G0W0 with spin-orbit coupling gives ScGaRh2O6 in R3 a calculated band gap of 3.01 eV.